Relaxed structures from a DFT study of these cases:
- bulk tetragonal (P4mm) BaTiO3; stress-free
- bulk cubic perovskite SrRuO3; stress-free
- bulk fcc Ag; stress-free
- a shorted capacitor of tetragonal (P4mm) BaTiO3 (001) on SrO-ended SrRuO3(001) and under Ag(001); 17 cation planes thick, ending in TiO2, cubic perovskite SrRuO3 and fcc Ag strained to fit the film, abrupt single-domain model

They can include metastable forms, forms that only their symmetry keeps from distorting, and reference structures, such as a clean host or a free molecule. Many lattices were held, and may come from another functional. Learned potentials proposed many of the starting structures, and made any amorphous part.

A periodic stack of film and electrode (10 Ag, 8 Ba, 36 O, 3 Ru, 4 Sr and 9 Ti atoms), relaxed in r2SCAN+rVV10 with its third lattice vector free:
70
Lattice="3.9652 0 0 0 3.9652 0 0 1.9826 59.6129" pbc="T T T"
O 1.983 1.983 -0.002
Ti 1.983 1.983 1.833
O 0 1.983 1.978
O 1.983 3.965 1.979
Ba 0 3.965 3.934
O 1.983 1.983 4.067
Ti 1.983 1.983 5.9
O 0 1.983 6.047
O 1.983 3.965 6.047
Ba 0 3.965 8.005
O 1.983 1.983 8.139
Ti 1.983 1.983 9.972
O 0 1.983 10.119
O 1.983 3.965 10.119
Ba 0 3.965 12.076
O 1.983 1.983 12.21
Ti 1.983 1.983 14.043
O 0 1.983 14.188
O 1.983 3.965 14.189
Ba 0 3.965 16.141
O 1.983 1.983 16.275
Ti 1.983 1.983 18.106
O 0 1.983 18.252
O 1.983 3.965 18.252
Ba 0 3.965 20.203
O 1.983 1.983 20.334
Ti 1.983 1.983 22.164
O 0 1.983 22.312
O 1.983 3.965 22.313
Ba 0 3.965 24.269
O 1.983 1.983 24.396
Ti 1.983 1.983 26.224
O 0 1.983 26.381
O 1.983 3.965 26.382
Ba 0 3.965 28.368
O 1.983 1.983 28.458
Ti 1.983 1.983 30.261
O 0 1.983 30.429
O 1.983 3.965 30.429
Ag 0 1.983 32.766
Ag 1.983 3.965 32.768
Ag 1.983 1.983 34.837
Ag 0 3.965 34.856
Ag 0 1.983 36.963
Ag 1.983 3.965 36.965
Ag 1.983 1.983 39.066
Ag 0 3.965 39.072
Ag 0 1.983 41.005
Ag 1.983 3.965 41.412
O 1.983 3.965 43.778
Sr 0 1.983 44.107
O 1.983 1.983 45.79
O 0 3.965 45.791
Ru 1.983 3.965 45.767
Sr 0 1.983 47.798
O 1.983 3.965 47.76
O 1.983 1.983 49.709
O 0 3.965 49.71
Ru 1.983 3.965 49.695
Sr 0 1.983 51.621
O 1.983 3.965 51.65
Ru 1.983 3.965 53.594
O 1.983 1.983 53.666
O 0 3.965 53.666
Sr 0 1.983 55.469
O 1.983 3.965 55.606
Ti 1.983 3.965 57.413
O 1.983 1.983 57.521
O 0 3.965 57.52
Ba 0 1.983 59.473

A periodic stack of film and electrode (10 Ag, 8 Ba, 36 O, 3 Ru, 4 Sr and 9 Ti atoms), relaxed in r2SCAN+rVV10 with its third lattice vector free:
70
Lattice="3.9652 0 0 0 3.9652 0 0 1.9826 59.6369" pbc="T T T"
O 0 1.983 1.827
O 1.983 3.965 1.826
Ti 1.983 1.983 1.986
O 1.983 1.983 3.813
Ba 0 3.965 3.942
O 0 1.983 5.899
O 1.983 3.965 5.898
Ti 1.983 1.983 6.048
O 1.983 1.983 7.878
Ba 0 3.965 8.011
O 0 1.983 9.963
O 1.983 3.965 9.963
Ti 1.983 1.983 10.11
O 1.983 1.983 11.941
Ba 0 3.965 12.075
O 0 1.983 14.029
O 1.983 3.965 14.028
Ti 1.983 1.983 14.175
O 1.983 1.983 16.008
Ba 0 3.965 16.143
O 0 1.983 18.101
O 1.983 3.965 18.1
Ti 1.983 1.983 18.248
O 1.983 1.983 20.08
Ba 0 3.965 20.216
O 0 1.983 22.175
O 1.983 3.965 22.175
Ti 1.983 1.983 22.323
O 1.983 1.983 24.156
Ba 0 3.965 24.29
O 0 1.983 26.248
O 1.983 3.965 26.247
Ti 1.983 1.983 26.394
O 1.983 1.983 28.228
Ba 0 3.965 28.367
O 0 1.983 30.321
O 1.983 3.965 30.321
Ti 1.983 1.983 30.43
O 1.983 1.983 32.237
Sr 0 3.965 32.375
O 0 1.983 34.177
Ru 1.983 1.983 34.25
O 1.983 3.965 34.178
O 1.983 1.983 36.197
Sr 0 3.965 36.227
O 0 1.983 38.14
O 1.983 3.965 38.14
Ru 1.983 1.983 38.155
O 1.983 1.983 40.09
Sr 0 3.965 40.051
O 0 1.983 42.059
Ru 1.983 1.983 42.082
O 1.983 3.965 42.059
Sr 0 3.965 43.74
O 1.983 1.983 44.071
Ag 1.983 1.983 46.431
Ag 0 3.965 46.836
Ag 0 1.983 48.767
Ag 1.983 3.965 48.773
Ag 1.983 1.983 50.874
Ag 0 3.965 50.875
Ag 0 1.983 52.982
Ag 1.983 3.965 53
Ag 1.983 1.983 55.069
Ag 0 3.965 55.072
O 1.983 1.983 57.411
O 0 3.965 57.411
Ti 1.983 3.965 57.581
O 1.983 3.965 59.384
Ba 0 1.983 59.476
